First-principles data

Compound & Case & Functional & Remark & Result \\
\hline
Ru(0001) surface covered by a quarter monolayer of oxygen on hcp sites in a (2×2) pattern & inhibitor layer of aniline (bound by aniline → C6H6N* + ½ H2), 1.76 nm² surface unit cell & optB88-vdW//r2SCAN+rVV10 & r2SCAN+rVV10 missed its lab check on layers' densities and losses & reaction energy per added molecule (from 3.4 to 4 per nm²) -1.05 eV; reaction energy per added molecule (from 4 to 4.5 per nm²) 1.20 eV \\
OH-terminated amorphous HfO$_{2}$ (6.7 OH nm⁻²) & inhibitor layer of hexanethiol (bound by HexSH + OH* → C6H13S* + H2O), 1.19 nm² surface unit cell & rev-vdW-DF2//r2SCAN+rVV10 & r2SCAN+rVV10 missed its lab check on layers' densities and losses; one patch of a glass that a learned potential made; the full layer is unfavourable at 200 °C and 100 Pa & reaction energy per added molecule (from 3.3 to 4.2 per nm²) 0.09 eV; reaction energy per added molecule (from 4.2 to 5 per nm²) 0.58 eV \\